{"formula": "amorphous hydrogenated silicon carbonitride (a-SiCN:H) containing 39 at.% hydrogen (Si₃₆N₂₂C₂₈H₅₄ model)", "case": "reaction Si-C + H2 → Si-H + H-C of one molecule with one Si-C bond, product of attack on Si bonded to 2 N and 2 C, at one 1.92 Å bond chosen for a low-energy TS, the leaving C linked to 1 H and 3 Si with angles of 93°, 102° and 146° to that bond", "xc": "r²SCAN+rVV10", "remark": "the glass is a bond-switching model", "leaving-group distance d(Si–C_lg) at the attacked Si [angstrom]": 3.03, "distance of the molecule's attacking hydrogen atom from the attacked silicon atom [angstrom]": 1.47, "H···H distance (attacking atom of the molecule to transferred atom) [angstrom]": 1.72, "C···H distance (leaving atom to transferred atom) [angstrom]": 1.09}
{"formula": "amorphous SiO₂ film surface with an areal OH density of 4.1/nm²", "case": "reaction C4H10O3P* + H2 → BuPO3H2 + H* at a full inhibitor layer of butylphosphonic acid (bound by BuPO3H2 + OH* → PC4H10O3* + H2O; 3.4 per nm²), A = 1.45 nm², P = 10 Pa", "xc": "transition-state theory on HSE06-D3(BJ)//r²SCAN+rVV10", "remark": "r2SCAN+rVV10 missed its lab check on layers' densities and losses; one patch of a glass that a learned potential made; the loss may only thin the layer; the slab has a lower form", "log10 of the net turnover frequency in s⁻¹ at 150 °C, neglecting competing reactions": -15.0, "log10 of the net turnover frequency in s⁻¹ at 250 °C, neglecting competing reactions": -11.9, "log10 of the net turnover frequency in s⁻¹ at 350 °C, neglecting competing reactions": -9.9, "log10 of the net turnover frequency in s⁻¹ at 450 °C, neglecting competing reactions": -8.4}
{"formula": "Al(CH₃)₂(a) + MoO₂Br₂(a) → Al(CH₃)₂Br(a) + MoO₂Br(a) on a Mo(321) surface", "xc": "rev-vdW-DF2", "remark": "this method puts whole depositions too far uphill", "reaction energy relative to isolated adsorbed species, without coadsorbate interactions [eV]": 0.06}
{"formula": "Ge(100)-(2×1):Cl with one Cl on each dimer atom", "case": "etch step H(g) → H (on its neighbour Ge), with the surface's Ge-Ge parted (the first reaction of H• near the Ge-Ge back bond of (*Ge)2GeCl2; once the site has reacted with 1 Cl2), 1.28 nm² supercell", "xc": "transition-state theory on HSE06-D3(BJ)//r²SCAN+rVV10 with a ωB97M-V cluster correction", "remark": "r2SCAN+rVV10 missed its lab check on barriers; a lower path may exist; another bond may react more easily; includes the strain of a crowded layer; semilocal DFT tends to lower or remove radicals' barriers; the saddle may be that of another motion", "log10 of the reaction rate per free site (s⁻¹) from the gas at 1 Torr and 25 °C": 3.5, "log10 of the reaction rate per free site (s⁻¹) from the gas at 1 Torr and 250 °C": 4.3, "log10 of the reaction rate per free site (s⁻¹) from the gas at 1 Torr and 600 °C": 4.8}